At the DFT-r2SCAN level, Li$_2$Ga$_2$TiGeO$_8$ (P222$_1$, No. 17) shows a volume per atom of 10 Å^3/atom.
At the r2SCAN, against HSE06's band edges level, a hydrogen interstitial defect (H$_{\mathrm{i}}$) in Bi$_3$NbO$_7$ (C222$_1$, No. 20) shows a depth of the donor charge transition level from the CBM of 0.43 eV, a depth of the defect's deepest level from the nearer band edge of 0.43 eV, an acceptor ionization energy of 2.61 eV and a ΔE$_{form}$(H_i, q = +1, E$_F$ = E$_{VBM}$) for a H$_2$ gas reservoir of -1.50 eV.
According to DFT-r2SCAN, LaTh2Sc (P4/mmm) has a volume per atom of 31 Å^3/atom.
According to DFT-r2SCAN, Tl$_2$CeO$_3$ (C2/m, No. 12) has a volume per atom of 19 Å^3/atom.
At the DFT-r2SCAN level, K$_3$AuO$_2$ (P4$_1$2$_1$2, No. 92) shows an E$_f$ of -1.2 eV/atom.
According to r2SCAN+U, a neutral oxygen vacancy defect (Vac$_{\mathrm{O}}$) in Sr$_2$NiNbO$_6$ (I4/m, No. 87) (μ_O at the O-rich limit) has an E$_{form}$ of 1.1 eV.
According to DFT-r2SCAN, a neutral aluminum vacancy defect (Vac$_{\mathrm{Al}}$) in AlTcN$_2$ (P-4m2, No. 115) (μ_Al at the Al-rich limit) has an E$_{form}$ of 4.4 eV.
At the r2SCAN+rVV10 level, the (0001) surface of CsLa$_2$SbS$_2$ (P-3m1, No. 164) (remark: may be polar) shows a specific surface energy of 0.8 J/m^2.
At the r2SCAN+rVV10 level, Mo$_3$Ga$_3$Ge$_2$As (C2, No. 5) shows a volume per atom of 15 Å^3/atom.
According to DFT-HSE06, CsZnScSeS$_2$ (Cmc2$_1$, No. 36) has a calculated E$_g$ (direct) of 3.02 eV, a volumetric mass density of 4.05 g/cm³ and a formation energy ΔE$_{cp}$ relative to the most competing phases of 9 meV per atom.
At the PBEsol against the same mixture relaxed again level, Mo$_3$Ge$_2$Si$_4$ (Fmmm, No. 69) (compare: mixture) shows a ΔE vs. competing-phase mixture (PBEsol) of 14 meV per atom.
According to DFT-r2SCAN, Cu2GaAlO4 (R-3m) has a volumetric mass density of 5.75 g/cm³, a formation energy ΔE$_{cp}$ relative to the most competing phases of 10 meV per atom and a cohesion energy of 5.09 eV/atom.
According to r2SCAN+rVV10, Ag$_2$Al$_2$Te$_3$Se (C2, No. 5) has an E$_f$ of -0.5 eV/atom.
At the DFT-r2SCAN level, Zr$_2$SiSe (Cmcm, No. 63) shows a bulk modulus of 109 GPa.
At the r2SCANh level, Cu$_{16}$Cd$_7$PdSi$_8$Te$_8$S$_{24}$ (Cm, No. 8) shows a formation energy ΔE$_{cp}$ relative to the most competing phases of 66 meV per atom.
At the DFT-r2SCAN level, Th$_2$Ni$_2$Bi (P4/mbm, No. 127) shows a bulk modulus of 100 GPa.
According to DFT-r2SCAN, Zr$_6$Nb$_2$C$_7$ (P4$_3$32, No. 212) has a net spin moment of 0.0 μ_B/atom.
According to r2SCAN+rVV10, against HSE06's band edges, a hydrogen interstitial defect (H$_{\mathrm{i}}$) in Dy$_2$Se$_2$S (Immm, No. 71) (remark: 4f levels left out) has a depth of the defect's deepest level from the nearer band edge of 0.20 eV, a depth of the donor charge transition level from the CBM of 0.20 eV and an acceptor ionization energy of 1.55 eV.
At the DFT-PBEsol level, TiRh3Ga2 (Cmmm) shows a calculated bandgap of 0.0 eV.
In the lab, V3Ga2N (P4132) shows a density of 7.01 g/cm³ (cubic, calculated from X-ray cell). According to DFT-r2SCAN, V3Ga2N (P4132) has a volumetric mass density of 7.22 g/cm³, a formation energy ΔE$_{cp}$ relative to the most competing phases of 5 meV per atom, a cohesion energy of 4.77 eV/atom and a DOS at E$_F$ of 0.45 per eV per atom.
According to DFT-HSE06, YAl$_3$C$_3$ (P6$_3$/mmc, No. 194) has a calculated E$_g$ (direct) of 1.71 eV.
At the DFT-r2SCAN level, the (111) surface of SrY$_2$PO$_2$N$_3$ (Fmm2, No. 42) (remark: may be polar) shows a specific surface energy of 1.9 J/m^2.
At the DFT-r2SCAN level, Y4Zr3Ta4C8 (C2/m) (remark: the magnetic order is undecided) shows a highest magnetic moment on any atom of 0.11 μB, a μ_0M_s of 0.06 T and a magnitude of the spin polarisation P at the Fermi energy of 35 %.
According to DFT-r2SCAN, LaGa$_4$Ge$_2$ (C2, No. 5) has a volume per atom of 21 Å^3/atom.
According to r2SCAN+rVV10, NbNCl$_2$ (C2/m, No. 12) has a net spin moment of 0.0 μ_B/atom.
At the DFT-r2SCAN level, the (110) surface of NaBaAgSiO4 (P212121) (on: anion) shows a CO adsorption energy at an anion site of -1.33 eV.
At the RPBE level, the (001) surface of Mn$_3$FeCo$_4$Sb$_2$ (I4/mmm, No. 139) (slab: large) shows a RPBE adsorption energy of H of 0.45 eV, a DFT-RPBE CO adsorption energy of -0.51 eV and a RPBE adsorption energy difference ΔE_H − ΔE_CO of 0.96 eV.
At the r2SCAN+D4 level, Li$_3$SbTe$_3$ (P2$_1$3, No. 198) shows a bulk modulus of 16 GPa.
At the DFT-r2SCAN level, Hf$_{11}$Nb$_5$N$_{16}$ (Cm, No. 8) shows a net spin moment of 0.0 μ_B/atom.
At the r2SCAN+rVV10 level, CsLiUSe$_3$ (Cmcm, No. 63) shows a modulus of elasticity in shear of 19 GPa and a modulus of elasticity in tension of 47 GPa.
According to r2SCANh, Cs$_8$Sn$_7$PoI$_8$O$_{48}$ (P3, No. 143) has a calculated band gap in the presence of spin-orbit coupling of 3.20 eV and a formation energy ΔE$_{cp}$ relative to the most competing phases of 53 meV per atom.
According to r2SCANh, PdCd$_7$P$_{16}$ (P1, No. 1) has an E$_f$ of -0.2 eV/atom.